compound	symmetry	system	theory	magnetic moment [Bohr magnetons per atom]
InNi₆Mn	P4/mmm	on the lattice of MnPd6In	MS2	0.92
Ga₃InFe₂Se₈	C2	spins ferromagnetic	GGA-PBEsol	0.57
AgRhF₆	R-3	-	GGA-PBEsol	0.25
Ni₂Pt	P-3m1	on the lattice of CoNi2	WC	0.49
CoW₈	I4/mmm	-	optPBE-vdW	0.22
MnPtNi2	P4/mmm	-	WC	1.10
SnMn₃	P6₃/mmc	at 4 GPa	LDA	1.06
IrY₆O₁₂	R-3	+4.5% uniaxial strain along [0001], other dimensions held	GGA-PBEsol	0.16
Cr₂HgO₄	I4₁/amd	-2% biaxial strain in the (100) plane	GGA-PBEsol	0.00
CmPt2	Fd-3m	-	HSE06	2.37
Cu₂Cr₂SbS₆	C2/m	spins 120° spiral	r²SCAN	0.00
Fe6CoPt2Ni3	P4mm	-	vdW-DF2	1.63